DFT results

zinc-blende GaSb in F-43m was studied in DFT (r2SCAN), where its fixed-lattice dE_CBM/dT at 300 K equals -0.07 meV/K, its ZPR_c at fixed lattice constants equals -5 meV and its CB edge energy shift ΔEc at 300 K excluding lattice expansion equals -22 meV. BaSi6N8 in No. 44 was studied in DFT (r2SCAN), where its temperature derivative of the valence band maximum energy at 300 K without thermal expansion equals 0.29 meV/K, its ZPR_v at fixed lattice constants equals 213 meV and its electron–phonon renormalisation of the valence band maximum at 300 K with fixed lattice parameters equals 263 meV. BaSr3Ti4O12 in No. 107 was studied in DFT (r2SCAN), where its fixed-lattice dE_CBM/dT at 300 K equals 0.29 meV/K, its ZPR_c at fixed lattice constants equals -124 meV and its CB edge energy shift ΔEc at 300 K excluding lattice expansion equals -55 meV. Mg2InNbO6 in No. 146 was studied in DFT (r2SCAN), where its fixed-lattice dE_CBM/dT at 300 K equals -0.23 meV/K, its ZPR_c at fixed lattice constants equals -255 meV and its CB edge energy shift ΔEc at 300 K excluding lattice expansion equals -285 meV. Sr2ZnS3 in No. 62 was studied in DFT (r2SCAN), where its temperature derivative of the valence band maximum energy at 300 K without thermal expansion equals 0.32 meV/K, its ZPR_v at fixed lattice constants equals 94 meV and its electron–phonon renormalisation of the valence band maximum at 300 K with fixed lattice parameters equals 153 meV. LiGe2N3 in No. 36 was studied in DFT (r2SCAN), where its fixed-lattice dE_CBM/dT at 300 K equals -0.25 meV/K, its ZPR_c at fixed lattice constants equals -137 meV and its CB edge energy shift ΔEc at 300 K excluding lattice expansion equals -177 meV. 2H-copper scandium oxide in No. 194 was studied in DFT (r2SCAN), where its fixed-lattice dE_CBM/dT at 300 K equals -0.34 meV/K, its ZPR_c at fixed lattice constants equals -126 meV and its CB edge energy shift ΔEc at 300 K excluding lattice expansion equals -193 meV. arsenopyrite-type RuSbS was studied in DFT (r2SCAN), where its fixed-lattice dE_CBM/dT at 300 K equals -0.24 meV/K, its ZPR_c at fixed lattice constants equals -53 meV and its CB edge energy shift ΔEc at 300 K excluding lattice expansion equals -97 meV. Within DFT (r2SCAN), YAB (YAl3(BO3)4) in R32 is found to have a temperature derivative of the valence band maximum energy at 300 K without thermal expansion of 0.14 meV/K, a ZPR_v at fixed lattice constants of 684 meV and an electron–phonon renormalisation of the valence band maximum at 300 K with fixed lattice parameters of 716 meV. Within DFT (r2SCAN), Zn2SeS in P-4m2 is found to have a fixed-lattice dE_CBM/dT at 300 K of -0.22 meV/K, a ZPR_c at fixed lattice constants of -36 meV and a CB edge energy shift ΔEc at 300 K excluding lattice expansion of -82 meV. beta-InSe in P63/mmc was studied in DFT (r2SCAN), where its temperature derivative of the valence band maximum energy at 300 K without thermal expansion equals 0.08 meV/K, its ZPR_v at fixed lattice constants equals 21 meV and its electron–phonon renormalisation of the valence band maximum at 300 K with fixed lattice parameters equals 38 meV. wolframite indium orthoniobate was studied in DFT (r2SCAN), where its fixed-lattice dE_CBM/dT at 300 K equals -0.20 meV/K, its ZPR_c at fixed lattice constants equals -203 meV and its CB edge energy shift ΔEc at 300 K excluding lattice expansion equals -233 meV. chalcopyrite GaAlAs2 in I-42d was studied in DFT (r2SCAN), where its fixed-lattice dE_CBM/dT at 300 K equals -0.22 meV/K, its ZPR_c at fixed lattice constants equals -35 meV and its CB edge energy shift ΔEc at 300 K excluding lattice expansion equals -81 meV. Within DFT (r2SCAN), AlSiP in No. 160 is found to have a fixed-lattice dE_CBM/dT at 300 K of -0.14 meV/K, a ZPR_c at fixed lattice constants of -41 meV and a CB edge energy shift ΔEc at 300 K excluding lattice expansion of -67 meV. Within DFT (r2SCAN), MgZn3O4 in Pmn21 is found to have a temperature derivative of the valence band maximum energy at 300 K without thermal expansion of 0.23 meV/K, a ZPR_v at fixed lattice constants of 185 meV and an electron–phonon renormalisation of the valence band maximum at 300 K with fixed lattice parameters of 222 meV. Within DFT (r2SCAN), luzonite-type Ga3AlAs4 is found to have a fixed-lattice dE_CBM/dT at 300 K of -0.14 meV/K, a ZPR_c at fixed lattice constants of -18 meV and a CB edge energy shift ΔEc at 300 K excluding lattice expansion of -49 meV. hafnium triselenide (HfSe3) in No. 11 was studied in DFT (r2SCAN), where its temperature derivative of the valence band maximum energy at 300 K without thermal expansion equals 0.15 meV/K, its ZPR_v at fixed lattice constants equals 25 meV and its electron–phonon renormalisation of the valence band maximum at 300 K with fixed lattice parameters equals 58 meV. Bi2Al4O9 in Pbam was studied in DFT (r2SCAN), where its temperature derivative of the valence band maximum energy at 300 K without thermal expansion equals 0.30 meV/K, its ZPR_v at fixed lattice constants equals 244 meV and its electron–phonon renormalisation of the valence band maximum at 300 K with fixed lattice parameters equals 294 meV. Within DFT (r2SCAN), ZnAl2Te2Se2 in No. 5 is found to have a temperature derivative of the valence band maximum energy at 300 K without thermal expansion of 0.32 meV/K, a ZPR_v at fixed lattice constants of 55 meV and an electron–phonon renormalisation of the valence band maximum at 300 K with fixed lattice parameters of 124 meV. Within DFT (r2SCAN), ilmenite-type MgGeO3 in R-3 is found to have a fixed-lattice dE_CBM/dT at 300 K of -0.27 meV/K, a ZPR_c at fixed lattice constants of -215 meV and a CB edge energy shift ΔEc at 300 K excluding lattice expansion of -251 meV. Within DFT (r2SCAN), chalcopyrite silver aluminium diselenide is found to have a temperature derivative of the valence band maximum energy at 300 K without thermal expansion of 0.12 meV/K, a ZPR_v at fixed lattice constants of 45 meV and an electron–phonon renormalisation of the valence band maximum at 300 K with fixed lattice parameters of 61 meV. InAl3P4 in No. 215 was studied in DFT (r2SCAN), where its temperature derivative of the valence band maximum energy at 300 K without thermal expansion equals 0.19 meV/K, its ZPR_v at fixed lattice constants equals 51 meV and its electron–phonon renormalisation of the valence band maximum at 300 K with fixed lattice parameters equals 88 meV. Within DFT (r2SCAN), β-Zr2N2S is found to have a fixed-lattice dE_CBM/dT at 300 K of -0.03 meV/K, a ZPR_c at fixed lattice constants of -54 meV and a CB edge energy shift ΔEc at 300 K excluding lattice expansion of -56 meV. CuGaTeSe in No. 9 was studied in DFT (r2SCAN), where its fixed-lattice dE_CBM/dT at 300 K equals -0.15 meV/K, its ZPR_c at fixed lattice constants equals -15 meV and its CB edge energy shift ΔEc at 300 K excluding lattice expansion equals -50 meV.